DFT results

harmonic free energies on rev-vdW-DF2 gives adsorbed AlF on the (100) surface of iridium (periodic surface cell of 1.19 square nanometres) (remark: not checked against measurements; rough, and ignores reactions; a lower bound, as no denser layer was counted) an equilibrium coverage (200 °C, under 10 Pa of AlF) of 13.4 per nm², an equilibrium coverage (300 °C, under 10 Pa of AlF) of 13.4 per nm² and an equilibrium coverage (400 °C, under 10 Pa of AlF) of 13.4 per nm².